Computed values

[r²SCAN+SOC] In2Pt4HfSc (space group P-6m2), neutral vacancy on the scandium sublattice, supercell of 32 atoms: N(E) within ~0.4 eV of EF = 0.489 states/eV per atom
[PBEsol] Ga3NbZr4 (space group I4/mcm), tantalum-on-zirconium substitution, x_Ta = 12.5%: N(E) within ~0.4 eV of EF = 0.898 states/eV per atom
[HSE06] MoPt4Ni3 (space group C2/m): N(E) within ~0.4 eV of EF = 0.343 states/eV per atom, maximum spin magnetic moment on a single atom = 1.350 μ_B
[PBEsol] CrP (space group C2/c): N(E) within ~0.4 eV of EF = 0.829 states/eV per atom
[PBEsol] Pd6TaMg (space group P4/mmm), neutral vacancy on the tantalum sublattice, supercell of 32 atoms: N(E) within ~0.4 eV of EF = 0.782 states/eV per atom
[r²SCAN] Ta5Se8 (space group C2/m), chlorine-on-selenium substitution (site 1 of 3), 1-in-16 replacement: N(E) within ~0.4 eV of EF = 0.518 states/eV per atom
[PBEsol] CuRa2PoO6 (space group Fm-3m), bromine-on-polonium substitution, 1-in-4 replacement: N(E) within ~0.4 eV of EF = 0.362 states/eV per atom
[mBEEF] Ti4BTe2 (space group I4/m), neutral B interstitial, 28-atom cell: N(E) within ~0.4 eV of EF = 0.666 states/eV per atom
[PBEsol] Pd2Pt8Rh (space group C2/m): N(E) within ~0.4 eV of EF = 1.542 states/eV per atom
[WC] Ba6Sr5Ca (space group C2/m): N(E) within ~0.4 eV of EF = 1.191 states/eV per atom
[PBEsol] MgCa2Ba (space group C2/m), cesium-on-barium substitution, 1-in-8 replacement: N(E) within ~0.4 eV of EF = 1.133 states/eV per atom
[MS-B86bl] BaMg2AgGa (space group I4mm), neutral Ba vacancy, 25-atom cell: N(E) within ~0.4 eV of EF = 0.620 states/eV per atom
[BEEF-vdW] In5N3P2 (space group Cm), mercury-on-indium substitution (site 3 of 5), 1-in-15 replacement: N(E) within ~0.4 eV of EF = 0.138 states/eV per atom
[HSE06] Zn2CuBa (space group R-3m), neutral carbon at an interstitial site, supercell of 32 atoms: N(E) within ~0.4 eV of EF = 0.462 states/eV per atom
[r²SCAN+SOC] Ga2Ba4O (space group P2_1/m), silicon-on-gallium substitution (7-fold site), 1-in-8 replacement: N(E) within ~0.4 eV of EF = 0.681 states/eV per atom
[PBEsol] ReCaBa2O6 (space group Fm-3m), lanthanum-on-barium substitution, 1-in-8 replacement: N(E) within ~0.4 eV of EF = 0.528 states/eV per atom